When non-crystalline Si0.81Ta0.19O1.32N0.51 is calculated with hybrid DFT (HSE06) (remark: a learned potential made the glass), the computed energy gap including band tails is 3.55 eV.